Calculations on Cd_Ga substitutional defect at a 30° Shockley partial with As core in gallium arsenide (F-43m, no. 216) (Burgers vector 1/6⟨112⟩, line along ⟨110⟩, glide plane (111), core structure: glide set, with its core atoms paired along the line, one defect per 16.0 Å of line) with r²SCAN yield a nearest-neighbor distance of Cd in bulk, q = -1 of 2.58 Å and a q_Löwdin(Cd), bulk, defect charge -1 of 1.29 e.

With r²SCAN, we obtain for one Cd interstitial in porous carbon-doped oxide (SiCOH) with a methyl-to-Si ratio of 2/3 (charge +2, mean over cells' lowest sites) (remark: this method missed its lab check; the glass is a bond-switching model) a NN distance around Cd of 2.25 Å.